First-principles data

Crystal, Space group, Case, Functional, Remark, Result, experimental value
VSiSb, P4/nmm, -, r²SCAN, -, unit-cell parameter a 3.542 Å; cell length c 7.804 Å, -
BaIn2O4, P21/m, "Si substituting for In (site 1 of 2), 1 in 8", r²SCAN, -, energy of substitution -0.11 eV, -
LaY2Sc3O9, Cm, -, SevenNet-0+D3(BJ) (machine-learned potential), -, V/N 12.9 Å^3/atom, -
Zr3O (zirconium oxide), R-3c, "B substituting for O, substitution level 1/8", r²SCAN, -, electronic DOS in a window of about ±0.4 eV centered on the Fermi energy 0.615 states/eV per atom, -
ZnIn2S2Se2, P1, "P substituting for S (site 2 of 2), substitution level 1/10", r²SCAN, -, M_tot per cell 1 μB; maximum site-projected spin moment 0.470 μB, -
C11b Cr2Al, -, "Lu substituting for Cr, substitution level 1/18", PBEsol, -, energy of substitution 2.53 eV, -
Ba2CaMgCd2P2As2, Cm, -, PET-MAD-S 1.6 (machine-learned potential), -, Voigt–Reuss–Hill shear modulus 29.22 GPa; isotropic Young's modulus in the Voigt–Reuss–Hill (VRH) scheme 72.86 GPa; highest zone-center phonon frequency of the computed cell 264.5 cm⁻¹; formation energy referenced to the Cmc21 phases of BaCaCdPAs and BaMgCdPAs -3.779 meV/atom; Hill-averaged Poisson ratio 0.247; longitudinal acoustic velocity (polycrystalline average) 4.209 km s⁻¹, -
Ba2Cu6P3 (barium copper phosphide), P-62m, "(10-10) surface plane, film 6.7 angstroms in thickness", HSE06, -, electronic DOS in a window of about ±0.2 eV centered on the Fermi energy 0.163 states/eV per atom, -
Ru-Co-Cu-Al compound RuCoCu2Al6, P3m1, -, r²SCAN+rVV10, -, electronic DOS in a window of about ±0.4 eV centered on the Fermi energy 0.374 states/eV per atom, -
La2WO6 (lanthanum tungsten oxide), P21/c, -, HSE06, -, E_form -3.04 eV atom⁻¹, La2WO6 (phase not stated): formation enthalpy -2807 kJ/mol
Zr2PdGe2 (zirconium palladium germanide), P4/mbm, "(100) surface plane, film 9.9 angstroms in thickness", HSE06, -, calculated band gap Eg 0.00 eV, -
Pt3Ni2Au, P4/mmm, -, PBEsol, -, magnetization M 0.35 μB per atom, -
BaPdO3, P63mc, "(11-20) surface, 5.7 Å film", PBEsol, -, E_vac − E_VBM 4.63 eV, -
Ta-Mo-Ga compound Ta2MoGa, P4/mmm, -, PBEsol+DMFT, -, maximum dynamically screened moment of a d shell in the paramagnetic state 0.042 μB; maximum short-time (τ = 0) d-shell moment 1.661 μB, -
NbMoSe4 (niobium molybdenum selenide), C2/m, -, r²SCAN+D3(BJ), -, electronic DOS in a window of about ±0.4 eV centered on the Fermi energy 0.513 states/eV per atom, -
Ni-Au-Ag-In compound NiAuAgIn2, P3m1, "neutral B interstitial, supercell size: 30 atoms", LDA, "doubtful: the cells may differ in a second way, such as a distortion that only some of them made, so their differences needn't come from the stated change", electronic DOS in a window of about ±0.4 eV centered on the Fermi energy 0.445 states/eV per atom, -